Compound, Symmetry, System, Theory, Remark, Result
VCu₂AgSe₄, P4̄2m, -, sX-LDA, -, calculated bandgap energy 1.52 eV
Ta₂NaRbO₆, Amm2, -, SevenNet-0 (machine-learned potential), without LO-TO splitting, ω_max(Γ) 817 cm-1
low-temperature monoclinic barium bismuthate, P2₁/c, "under biaxial strain of +3% in the (001) plane, other dimensions fixed", r2SCAN, -, mean NN distance 2.302 angstrom; shortest Bi–X distance (X in the first shell) 2.141 angstrom; maximum first-shell Bi–neighbour separation r_max 2.378 angstrom
PtCaO₃, P6₃/mmc, -, HSE06, doubtful: it includes the strain energy of another functional's geometry, formation energy -1.38 eV atom⁻¹
wurtz-stannite GaCd₂AgS₄, -, "under biaxial strain of -4.5% in the (001) plane, other dimensions fixed", GLLB-SC, -, direction-averaged hole mass mh (harmonic mean) 0.543 m_0
ZnPdRuSr₂, Imm2, -, r2SCAN, -, ρ_calc 6.413 g/cm^3; mean NN distance 2.802 angstrom; length of lattice vector a 4.321 angstrom; lattice parameter b 9.359 angstrom; lattice constant c 5.739 angstrom; average nearest-neighbor distance at the 15-coordinate Sr site 3.441 angstrom
Cu₅Mn, Amm2, -, PBEsol, not the ground state, ρ_calc 8.858 g/cm^3; mean NN distance 2.516 angstrom; length of lattice vector a 4.169 angstrom; lattice parameter b 2.547 angstrom; lattice constant c 13.16 angstrom; average nearest-neighbor distance at the 12-coordinate Cu site 2.542 angstrom
AlGa₃N₃P, R3m, "Cm-ordered, unlike-pair fraction 50%", r2SCAN, -, V/N 13.2 Å³ per atom